{"compound": "diamond cubic silicon", "system": "tellurium–bismuth defect pair (Te_Si–Bi_Si), lowest-energy configuration for each charge state", "method": "hybrid DFT (HSE06)", "lowest eigenvalue of the elastic dipole tensor in charge state +1, with the Fermi level at the VBM (positive for lattice expansion) [eV]": 14.3, "intermediate principal value of the elastic dipole tensor (positive = expansive) for charge state +1, Fermi level at the VBM [eV]": 14.3, "highest elastic dipole principal value for the defect with charge +1, Fermi level at the top of the valence band (expansion positive) [eV]": 19.7}
{"compound": "nickel monoaluminide (NiAl)", "space_group": "Pm-3m, no. 221", "system": "vacancy-mediated migration of beryllium, Ni-site species + V_Ni pair, chemical-potential range cut off by elemental precipitation or spontaneous vacancies, stability against other compounds not imposed", "method": "DFT (r2SCAN)", "remark": "this method missed its lab check; an upper bound; diffusion in real samples may be far faster", "Q with thermal equilibrium vacancies (Ni-rich limit) [eV]": 3.65, "Q with thermal equilibrium vacancies (Al-rich limit) [eV]": 2.59}